Simulation summary

Task: estimate the SCAN result for cubic SrNbO3 (under biaxial strain of +1.2% in the (001) plane) (remark: doubtful: it includes the strain energy of another functional's geometry).
Answer: total energy per atom referenced to zero strain 9.413 meV/atom